First-principles data

Crystal	Case	Method	Remark	ΔSBH for electrons (doped − undoped) [eV]
Co in place of Ni at the interface of NiSi(001) on Si(001)	1.12×10¹⁴ per cm²	HSE06 hybrid DFT	an idealized interface; the same calculation in r2SCAN failed its lab check	-0.04
O as an interstitial at the interface of C54-TiSi2(010) on Si(001)	1.35×10¹⁴ per cm²	HSE06 hybrid DFT	an idealized interface; the same calculation in r2SCAN failed its lab check	-0.01
substitutional Ga on the Si site at the NiSi(100)/Si(111) interface	at a coverage of 0.65 × 10¹⁴ atoms cm⁻²	r2SCAN meta-GGA	an idealized interface; this method failed its lab check	0.04
Sb_Si at the TiC(111)/4H-SiC(000-1) interface	at a coverage of 3.05 × 10¹⁴ atoms cm⁻²	r2SCAN meta-GGA	a nearly equal site gives another shift; the Fermi level reaches a band edge; an idealized interface; this method failed its lab check on Si and Ge	-0.72
Ge in place of Si at the interface of CoSi2(001) on Si(001), sevenfold	0.84×10¹⁴ per cm²	r2SCAN meta-GGA	an idealized interface; this method failed its lab check	0.00
PtSi(110)/Si0.5Ge0.5(111), O interstitial at the interface	at a coverage of 0.63 × 10¹⁴ atoms cm⁻²	r2SCAN meta-GGA	another sort of site lies lower; the Fermi level reaches a band edge; an idealized interface; this method failed its lab check	0.00
PtSi(001) contact to Si(001) with arsenic substituted for silicon at the interface	at a coverage of 0.84 × 10¹⁴ atoms cm⁻²	HSE06 hybrid DFT	a nearly equal site gives another shift; an idealized interface; the same calculation in r2SCAN failed its lab check	-0.23
As in place of Si at the interface of Al(001) on Si(001)	1.69×10¹⁴ per cm²	HSE06 hybrid DFT	a lone dopant may differ; an idealized interface; the same calculation in r2SCAN failed its lab check	-0.14
substitutional B on the Si site at the TiSi(001)/Si(111) interface	at a coverage of 1.95 × 10¹⁴ atoms cm⁻²	r2SCAN meta-GGA	another sort of site lies lower; a lone dopant may differ; an idealized interface; this method failed its lab check	0.41
MoSi2(110)/Si(111) interface with interstitial H	at a coverage of 1.95 × 10¹⁴ atoms cm⁻²	r2SCAN meta-GGA	an idealized interface; this method failed its lab check	-0.18
Al in place of In at the interface of TiN(001) on InP(001)	1.43×10¹⁴ per cm²	r2SCAN meta-GGA	the Fermi level reaches a band edge; an idealized interface; this method failed its lab check on Si and Ge	0.02
Sc in place of Ni at the interface of NiGe(101) on Ge(111)	1.79×10¹⁴ per cm²	r2SCAN meta-GGA	another sort of site lies lower; a nearly equal site gives another shift; the Fermi level reaches a band edge; a lone dopant may differ; an idealized interface; this method failed its lab check	0.09
Mg in place of Ga at the interface of Pt(311) on GaN(10-10)	0.67×10¹⁴ per cm²	r2SCAN meta-GGA	an idealized interface; this method failed its lab check on Si and Ge	0.12
substitutional C on the Si site at the NiSi(212)/Si(001) interface	at a coverage of 1.69 × 10¹⁴ atoms cm⁻²	r2SCAN meta-GGA	another sort of site lies lower; an idealized interface; this method failed its lab check	-0.01
substitutional Bi on the Si site at the type-A CoSi2/Si(111) interface	at a coverage of 1.95 × 10¹⁴ atoms cm⁻²	r2SCAN meta-GGA	an idealized interface; this method failed its lab check	-0.14
substitutional Al on the Si site at the Ti5Si3(10-11)/Si(001) interface	at a coverage of 0.56 × 10¹⁴ atoms cm⁻²	r2SCAN meta-GGA	another sort of site lies lower; a nearly equal site gives another shift; an idealized interface; this method failed its lab check	0.12
As substituting for Si at the C54-TiSi2(311)/Si(111) interface	at a coverage of 1.3 × 10¹⁴ atoms cm⁻²	HSE06 hybrid DFT	an idealized interface; the same calculation in r2SCAN failed its lab check	0.01
B in place of Si at the interface of C49-TiSi2(021) on Si(110)	1.19×10¹⁴ per cm²	r2SCAN meta-GGA	an idealized interface; this method failed its lab check	0.28
substitutional B on the Ge site at the NiGe(010)/Ge(001) interface	at a coverage of 1.55 × 10¹⁴ atoms cm⁻²	HSE06 hybrid DFT	a coarse k-mesh; an idealized interface; the same calculation in r2SCAN failed its lab check	0.05
Te impurity on the N site at the interface between TiN(111) and GaN(10-10)	at a coverage of 0.76 × 10¹⁴ atoms cm⁻²	r2SCAN meta-GGA	includes band bending; an idealized interface; this method failed its lab check on Si and Ge	-0.30
substitutional As on the Si site at the WSi2(110)/Si(001) interface	at a coverage of 1.12 × 10¹⁴ atoms cm⁻²	HSE06 hybrid DFT	a nearly equal site gives another shift; an idealized interface; the same calculation in r2SCAN failed its lab check	-0.29
P_Si at the Mo(110)/4H-SiC(0001) interface	at a coverage of 0.61 × 10¹⁴ atoms cm⁻²	r2SCAN meta-GGA	an idealized interface; this method failed its lab check on Si and Ge	-0.05
S_(Ge,Si) at the Ti5Si3(0001)/Si0.5Ge0.5(111) interface	at a coverage of 0.63 × 10¹⁴ atoms cm⁻²	r2SCAN meta-GGA	another sort of site lies lower; an idealized interface; this method failed its lab check	-0.01
B_(Ge,Si) at the PtSi(110)/Si0.5Ge0.5(111) interface	at a coverage of 1.25 × 10¹⁴ atoms cm⁻²	r2SCAN meta-GGA	the Fermi level reaches a band edge; an idealized interface; this method failed its lab check	0.00
P-for-Ge/Si substitution at the C49-phase TiSi2(010)/Si0.5Ge0.5(001) interface	at a coverage of 1.62 × 10¹⁴ atoms cm⁻²	HSE06 hybrid DFT	an idealized interface; the same calculation in r2SCAN failed its lab check	0.09
substitutional Ge on the Si site at the TiSi(001)/Si(111) interface	at a coverage of 1.95 × 10¹⁴ atoms cm⁻²	HSE06 hybrid DFT	an idealized interface; the same calculation in r2SCAN failed its lab check	-0.01
Mg in place of Ga at the interface of HfN(111) on GaN(0001)	2.85×10¹⁴ per cm²	r2SCAN meta-GGA	another sort of site lies lower; a lone dopant may differ; an idealized interface; this method failed its lab check on Si and Ge	1.14
C in place of Si at the interface of Pt2Si(001) on Si(001)	0.84×10¹⁴ per cm²	r2SCAN meta-GGA	another sort of site lies lower; an idealized interface; this method failed its lab check	0.02
substitutional Ga on the Ge site at the PtGe2(100)/Ge(001) interface	at a coverage of 0.78 × 10¹⁴ atoms cm⁻²	r2SCAN meta-GGA	the Fermi level reaches a band edge; an idealized interface; this method failed its lab check	0.00
CoSi2(110) contact to Si(110) with antimony substituted for silicon at the interface	at a coverage of 1.59 × 10¹⁴ atoms cm⁻²	HSE06 hybrid DFT	an idealized interface; the same calculation in r2SCAN failed its lab check	-0.16
Ir substituting for Ni at the NiSi(001)/Si(001) interface	at a coverage of 1.12 × 10¹⁴ atoms cm⁻²	r2SCAN meta-GGA	an idealized interface; this method failed its lab check	0.01
substitutional Sn on the Ge site at the NiGe(010)/Ge(001) interface	at a coverage of 1.55 × 10¹⁴ atoms cm⁻²	HSE06 hybrid DFT	a coarse k-mesh; an idealized interface; the same calculation in r2SCAN failed its lab check	-0.02